Simulation summary

Formula	Space group	System	Functional	Remark	Result
Ba5Sr4Ca4	P-1	neutral Ba interstitial, 26-atom cell	HSE06 hybrid DFT	doubtful: the cells may differ in a second way, such as a distortion that only some of them made, so their differences needn't come from the stated change	DOS within ~0.4 eV of EF 1.140 states/eV per atom
tetragonal La2Pd4As3P	P-4m2, no. 115	-	optB88-vdW	-	DOS within ~0.4 eV of EF 0.355 states/eV per atom
Ru2NiAl2	I4mm	neutral Al-on-Ru antisite (next to 8 Al, 1 Ni and 5 Ru), 25-atom cell	DFT (PBEsol)	-	DOS within ~0.4 eV of EF 0.906 states/eV per atom
triclinic Zr4CN3	P-1, no. 2	neutral Zr vacancy (site 5 of 5), 32-atom host supercell	BEEF-vdW	-	DOS within ~0.4 eV of EF 0.246 states/eV per atom
monoclinic Ru3Co3Ni2Al4	P2/m, no. 10	Pd-for-Co substitution (8-fold site), 16.7% Pd doping	DFT (PBEsol)	-	DOS within ~0.4 eV of EF 0.968 states/eV per atom; spin polarization P close to the Fermi level -8.08 %; largest single-site spin moment (m_max) 0.807 Bohr magnetons
NpCu2Ge2	I4/mmm	Ni substituting for Cu, 1 in 10	DFT (PBEsol)	doubtful	DOS within ~0.4 eV of EF 1.461 states/eV per atom; spin polarization P close to the Fermi level 80.06 %; total spin magnetic moment of the cell 19.06 Bohr magnetons
tetragonal V7Ge	I4/mmm, no. 139	-	DFT-LDA	-	DOS within ~0.4 eV of EF 1.281 states/eV per atom
CsCl-type TiCo	-	Ag-for-Ti substitution, 12.5% Ag doping	r2SCAN meta-GGA	doubtful	DOS within ~0.4 eV of EF 0.524 states/eV per atom; spin polarization P close to the Fermi level 51.52 %; total spin magnetic moment of the cell 4.797 Bohr magnetons; largest single-site spin moment (m_max) 1.246 Bohr magnetons